Li2AgHgF8 (P-1) | DFT-r2SCAN | electron mass (at 2° from [1−10]): 5.4 m_e | electron mass (at 13° from the normal to the ab plane): 27 m_e
CsKCu2I4 (I222) | r2SCAN+rVV10 | electron mass (along c): 1.7 m_e | electron mass (along a): 2.0 m_e | electron mass (along b): 2.8 m_e
LiBiMnBr6 (P-31c) | r2SCAN+U+rVV10 | electron mass (in the ab plane): 0.74 m_e | electron mass (along c): 15 m_e
HfZr3O8 (I-42m) | DFT-r2SCAN | electron mass (in the ab plane): 0.71 m_e | electron mass (along c): 2.4 m_e
Ba2LaSbO6 (C2/m) | DFT-r2SCAN | electron mass (at 17° from a): 0.58 m_e | electron mass (at 17° from the normal to the ab plane): 0.71 m_e | electron mass (along b): 0.73 m_e
C7H13Cl3HgN2 (Cc) | r2SCAN+rVV10 | electron mass (at 4° from c): 1.6 m_e | electron mass (at 4° from the normal to the bc plane): 3.8 m_e | electron mass (along b): 4.1 m_e
Li2(SH)(SeH) (Pmc21) | DFT-r2SCAN | electron mass (along c): 0.21 m_e | electron mass (along b): 1.2 m_e | electron mass (along a): 1.4 m_e
Ca5As3H (P63/mcm) | DFT-r2SCAN | electron mass (in the ab plane): 2.1 m_e | electron mass (along c): 0.66 m_e
KYMnSe3 (Cmcm) | r2SCAN+rVV10 | electron mass (along c): 2.1 m_e | electron mass (along a): 2.2 m_e | electron mass (along b): 16 m_e
matlockite-type calcium chlorofluoride | DFT-r2SCAN | electron mass (in the ab plane): 0.56 m_e | electron mass (along c): 1.1 m_e
C13H9FO3 (P-1) | r2SCAN+rVV10 | electron mass (at 13° from [1−10]): 3.1 m_e | electron mass (at 9° from [110]): 5.9 m_e | electron mass (at 8° from the normal to the ab plane): 36 m_e
Li2MnSnBr6 (R3) | r2SCAN+U+rVV10 | electron mass (in the ab plane): 2.9 m_e | electron mass (along c): 2.9 m_e